Simulation summary

ZnSnSbBi, (11-20) film, about 9 Å thick (on the ordered crystal's own axes), with As for the outermost Bi; BEEF-vdW; CBM depth below vacuum: 4.62 eV
ZrGeO4 (P21/c), (010) surface, 4.7 Å film; r2SCAN; CBM depth below vacuum: 4.34 eV
Cd4HgS4Se(11-20) surface (R3m), 6.2 Å slab; r2SCAN+D3(BJ); CBM depth below vacuum: 4.12 eV
GdO2 (C2/m), (010) surface, 7.8 Å film; HSE06; CBM depth below vacuum: 1.04 eV